First-principles data

- ordered GeSe<sub>0.5</sub>S<sub>0.5</sub> in P2<sub>1</sub>/m, carriers: electrons: hybrid DFT (HSE06) electron mass in HSE06, in the lightest direction 0.08 mₑ, electron mass in HSE06, in the heaviest direction 1.74 mₑ, assured density-of-states mass of the electrons in HSE06 0.23 mₑ, complexity factor of the electrons in HSE06 2.3, assured complexity factor of the electrons in HSE06 2.3, least vertical distance from the electrons' band to the next, near its edge, in HSE06 0.00 eV
- CdIn<sub>3</sub>AsSe<sub>4</sub> in R3m, carriers: electrons: hybrid DFT (HSE06) electron mass in HSE06, in the lightest direction 0.16 mₑ, electron mass in HSE06, in the heaviest direction 0.17 mₑ, assured density-of-states mass of the electrons in HSE06 0.16 mₑ, complexity factor of the electrons in HSE06 0.9, assured complexity factor of the electrons in HSE06 0.9, least vertical distance from the electrons' band to the next, near its edge, in HSE06 1.51 eV
- BiInS<sub>3</sub> in Pnma, carriers: electrons: hybrid DFT (HSE06) electron mass in HSE06, in the lightest direction 0.33 mₑ, electron mass in HSE06, in the heaviest direction 1.31 mₑ, assured density-of-states mass of the electrons in HSE06 0.62 mₑ, complexity factor of the electrons in HSE06 1.1, assured complexity factor of the electrons in HSE06 1.1, least vertical distance from the electrons' band to the next, near its edge, in HSE06 0.45 eV
- chalcopyrite AgAlSe<sub>2</sub>, carriers: both: hybrid DFT (HSE06) electron mass in HSE06, in the lightest direction 0.17 mₑ, electron mass in HSE06, in the heaviest direction 0.18 mₑ, density-of-states mass of the electrons in HSE06 0.17 mₑ, assured density-of-states mass of the electrons in HSE06 0.17 mₑ, complexity factor of the electrons in HSE06 1, assured complexity factor of the electrons in HSE06 1